formula & space group & case & method & cubic forces at classical thermal displacements percent of harmonic & four phonon percent of heat carrying phonons scattering & tunnelling percent of conductivity \\
\hline
Ba2SnS3F2 & Pnma & 300 K & r2SCAN & 21 & 6 & 7 \\
Cd3Mn2Te5 & I-4m2 & at 300 K & r2SCAN+rVV10 & 24 & 32 & 3 \\
Nb2O3 & C2/c & 600 K & r2SCAN & 18 & 3 & 3 \\
CuAu-ordered CuInTe2 & P-4m2 & at 300 K & r2SCAN+rVV10 & 21 & 20 & 1 \\